Calculated properties

formula	functional	remark	dimerization energy per dimer, negative if bound [eV]
gaseous AlF2(CH3)	rev-vdW-DF2//r2SCAN+rVV10	only r2SCAN+rVV10 has a lab check's verdict	-1.83
gaseous InF2(CH3)	rev-vdW-DF2//r2SCAN+rVV10	only r2SCAN+rVV10 has a lab check's verdict	-1.85